Crystal; Space group; Case; Functional; Remark; Substitution energy [eV]
TiNb2Sn; P42/mmc; point defect Zr_Nb, 1 of 16 replaced; DFT (LDA); doubtful: it includes the strain energy of another functional's geometry; -0.12